When monoclinic In2GaF8 in C2/m is calculated with DFT-r2SCAN, the single-crystal elastic constant C44 is 20.8 GPa, the single-crystal elastic constant C55 is 59.3 GPa, the single-crystal elastic constant C66 is 18.6 GPa, the single-crystal elastic constant C15 is -20.4 GPa, the single-crystal elastic constant C25 is 28.7 GPa and the single-crystal elastic constant C35 is 6.5 GPa.
When monoclinic Pd4CuSn in C2/m is calculated with DFT-r2SCAN, the single-crystal elastic constant C44 is 55.2 GPa, the single-crystal elastic constant C55 is 29.5 GPa, the single-crystal elastic constant C66 is 60.8 GPa, the single-crystal elastic constant C15 is 21.1 GPa, the single-crystal elastic constant C25 is -26.1 GPa and the single-crystal elastic constant C35 is -1.6 GPa.